Simulation summary

## bare InP(110), surface In atom (bonded to 3 P, and to O of the adsorbate; 0.2 Å below the adsorbate-free surface's top heavy atom) beside the adsorbed product of the step MeOH → OMe* + H* (MeOH dissociates at a bond to H), coverage 0.68 per nm²
HSE06 ΔSCF on r2SCAN+rVV10 geometries results
remark: its lab check passed, but had no case like this; the product may have lower forms
In 3d5/2 CLS relative to the substrate component: -0.32 eV

## clean (110) surface of InAs, surface In atom (bonded to 3 As, and to F of the adsorbate; 0.4 Å below the adsorbate-free surface's top heavy atom) beside the adsorbed product of the step WF6 → WF5* + F*, coverage 0.64 per nm²
PBEsol ΔSCF on r2SCAN+rVV10 geometries results
remark: its lab check passed, but had no case like this; the product may have lower forms
In 3d5/2 CLS relative to the substrate component: -0.08 eV

## In2O3(111) (bixbyite, clean surface), surface In atom (bonded to 5 O, and to O of the adsorbate; 0.9 Å below the adsorbate-free surface's top heavy atom) beside intact adsorbed acetic acid, coverage 0.56 per nm²
HSE06 ΔSCF on r2SCAN+rVV10 geometries results
remark: at best metastable, as a reacted form is lower
In 3d5/2 CLS relative to the substrate component: -0.29 eV

## Si(111), with one OH on each top Si atom, In atom (in C2H6In; bonded to 2 C, and to O of the surface) of reacted InMe3 (split into C2H7InO (with OH from the slab, with no bond to the surface) and CH3 (on Si)), coverage 0.87 per nm²
PBEsol ΔSCF on r2SCAN+rVV10 geometries results
remark: not checked against measurements; an idealized termination; other products may be lower; less sure, as electrons probably drifted into a level that the hole pulls down
ΔCEBE(In 3d5/2) relative to In bonded to 3 C in gas-phase InMe3: -0.40 eV